{"formula": "gas-phase oxidative addition WCp2 + NH3 → WH(NH2)Cp2", "xc": "ωB97M-V//ωB97X-D3(BJ)", "remark": "this method missed its lab check on transition metals' reaction enthalpies; strong spin-orbit coupling is left out", "free enthalpy of reaction Δ_rG at 200 °C and 1 bar [kJ/mol]": -28.7, "free enthalpy of reaction Δ_rG at 300 °C and 1 bar [kJ/mol]": -13.8, "free enthalpy of reaction Δ_rG at 400 °C and 1 bar [kJ/mol]": 0.8}